compound  case  method  remark  adsorption energy (negative if bound) [eV]
NbCl5 adsorbed on Si(100)-(2×1), with one Cl on each dimer atom  coverage 0.85 per nm², intact  HSE06-D3//r2SCAN+rVV10  not checked against measurements  -0.49
Hf(OiPr)4 adsorbed on α-cristobalite SiO2(101) with 2.4 OSiMe3 and 2.4 OH per nm²  coverage 0.61 per nm², intact  HSE06-D3//r2SCAN+rVV10  not checked against measurements; one of several forms of this termination; counts from the monomer, though the vapour can be largely dimers  -0.92
HfCl4 adsorbed on amorphous Si3N4 (NH2: 4.3 nm⁻², NH: 4.3 nm⁻²)  molecularly adsorbed at 0.86 per nm²  RPA@PBEsol//r2SCAN+rVV10  not checked against measurements; one small patch, and a learned potential made the glass; the surface is metastable, as it has a lower form  -1.86
MgCp2 adsorbed on fluorinated α-Al2O3(0001), with 15.3 bridging F per nm²  molecularly adsorbed at 0.73 per nm²  HSE06-D3//r2SCAN+rVV10  not checked against measurements  -0.51
adsorbed MoF6 on amorphous HfO2 at an OH coverage of 6.7 groups per nm²  molecularly adsorbed at 0.84 per nm²  RPBE-D3//r2SCAN+rVV10  not checked against measurements; partly dissociated, with a bond stretched by over 18%; one small patch, and a learned potential made the glass; a bond of the surface opens  -1.37